First-principles data

reaction Ir(CH2CHCHCH2)(Cp)* → Ir(cyclo[CCHCHCHCH])(CH2CHCHCH2)* + H* on Ir(111) by harmonic transition-state theory on optB88-vdW//rev-vdW-DF2 (remark: the same calculation in rev-vdW-DF2 missed its lab check on barriers; an adsorbate's ring lies on the surface, and has nearly left its metal) => log10 of the site-normalized backward rate constant in s⁻¹ at unit coverages, 300 °C -15.8
the reaction SiH3Cl* → SiH2Cl* + H* on Ni/Si-terminated NiSi(111) precovered with 1.9 acac per nm², 1.54 nm² cell, acac: acetylacetonate by harmonic transition-state theory on RPBE//rev-vdW-DF2 (remark: getting through the layer probably has a higher barrier) => log10 of the site-normalized backward rate constant in s⁻¹ at unit coverages, 300 °C 4.1, log10(reaction probability per collision from the gas) at 300 °C, site blocking by the layer ignored -7.6
RuCl2(CO)3* → RuCl(CO)3* + Cl* on Ru(0001) by harmonic transition-state theory on RPBE//rev-vdW-DF2 (remark: a ligand is bound by another atom than usual; it probably has a faster way to split; further bonds break past the saddle) => log10 of the site-normalized backward rate constant in s⁻¹ at unit coverages, 300 °C 8.0
surface reaction Ni(tmeda)Cl<sub>2</sub>(a) + Al(C<sub>2</sub>H<sub>5</sub>)<sub>3</sub>(a) → Ni(tmeda)Cl(a) + Al(C<sub>2</sub>H<sub>5</sub>)<sub>3</sub>Cl(a) on a slab of Al-terminated Ni<sub>2</sub>Al<sub>3</sub>(10-11), tmeda: tetramethylethylenediamine by harmonic transition-state theory on r2SCAN+rVV10//rev-vdW-DF2 (remark: the same calculation in rev-vdW-DF2 missed its lab check on barriers; only an estimate, as no saddle converged; a reactant or product has no intact minimum) => log10 of the site-normalized backward rate constant in s⁻¹ at unit coverages, 300 °C 2.3
SiFN(CH<sub>3</sub>)<sub>2</sub>* dissociation to SiN(CH<sub>3</sub>)<sub>2</sub>* + F* on the CoSi<sub>2</sub>(110) surface exposing both Co and Si by harmonic transition-state theory on optB88-vdW//rev-vdW-DF2 (remark: the same calculation in rev-vdW-DF2 missed its lab check on barriers) => log10 of the site-normalized backward rate constant in s⁻¹ at unit coverages, 300 °C 5.7
reaction IrF* → Ir* + F* on Si-terminated IrSi(011) (axes b < a < c) precovered with 5.1 F per nm², 1.57 nm² cell by harmonic transition-state theory on r2SCAN+rVV10//rev-vdW-DF2 (remark: the same calculation in rev-vdW-DF2 missed its lab check on clean surfaces' barriers; the surface itself rearranges; the layer rearranges into a higher form than its reference, and a lower one may exist; an adsorbed state may be short-lived) => log10 of the site-normalized backward rate constant in s⁻¹ at unit coverages, 300 °C 10.7
SiH<sub>2</sub>I<sub>2</sub>* dissociation into SiHI<sub>2</sub>* and H* on the Si-terminated (112) surface of tetragonal MoSi<sub>2</sub> with 5.6 preadsorbed I atoms per nm², 1.24 nm² cell by harmonic transition-state theory on RPBE//rev-vdW-DF2 (remark: the surface itself rearranges; the layer rearranges into a higher form than its reference, and a lower one may exist; the barrier may be far too high, as the path may not begin at the reactant's lowest pose; the search may have missed a lower arrangement of the layer) => log10 of the site-normalized backward rate constant in s⁻¹ at unit coverages, 300 °C 3.0
the reaction H2* → 2 H* on Si-terminated tetragonal WSi2(112) precovered with 9.6 N per nm², 1.24 nm² cell by harmonic transition-state theory on rev-vdW-DF2 (remark: this method missed its lab check on clean surfaces' barriers; the surface itself rearranges; the layer has a lower arrangement that the search missed; counts from the reactant's rearranged layer; the top may be too high, as its layer is in a higher form than the reactant's; may include a further rebuilding of the surface) => log10 of the site-normalized backward rate constant in s⁻¹ at unit coverages, 300 °C -20.2
reaction Cu(CH3CH(CH2)CH3)* → Cu(CH3C(CH2)CH3)* + H* on Al/Cu-terminated θ-CuAl2(101) by harmonic transition-state theory on RPBE//rev-vdW-DF2 => log10 of the site-normalized backward rate constant in s⁻¹ at unit coverages, 300 °C 5.1
SiH<sub>3</sub>Cl* → SiH<sub>3</sub>* + Cl* step on Co/Si-terminated CoSi(100) carrying 1.3 preadsorbed N,N'-diisopropylacetamidinate (iPr-amd) ligands per nm², 1.56 nm² cell, iPr-amd: N,N'-diisopropylacetamidinate by harmonic transition-state theory on r2SCAN+rVV10//rev-vdW-DF2 (remark: the same calculation in rev-vdW-DF2 missed its lab check on clean surfaces' barriers; the barrier may be too high, as the path starts above the reactants' lowest state; the slab's lower magnetic state isn't used) => log10 of the site-normalized backward rate constant in s⁻¹ at unit coverages, 300 °C 4.8, log10(reaction probability per collision from the gas) at 300 °C, site blocking by the layer ignored 0.0
Langmuir–Hinshelwood reaction between Si<sub>2</sub>H<sub>6</sub>* and Cl* giving SiH<sub>3</sub>SiH<sub>2</sub>* and HCl* on Si-terminated TiSi(210) (axis convention b < c < a) by harmonic transition-state theory on RPBE//rev-vdW-DF2 (remark: only an estimate, as no saddle converged) => log10 of the site-normalized backward rate constant in s⁻¹ at unit coverages, 300 °C 9.0
the reaction Hf(MeCp)2N* + H* → Hf(MeCp)N* + MeCpH* on Hf/N-terminated HfN(100), MeCpH: 1-methylcyclopentadiene by harmonic transition-state theory on optB88-vdW//rev-vdW-DF2 (remark: the same calculation in rev-vdW-DF2 missed its lab check on barriers; the saddle is only one stage's, and another may be higher; the barrier may be far too high, as the path may not begin at the reactant's lowest pose; DFT didn't follow the whole path) => log10 of the site-normalized backward rate constant in s⁻¹ at unit coverages, 300 °C 3.5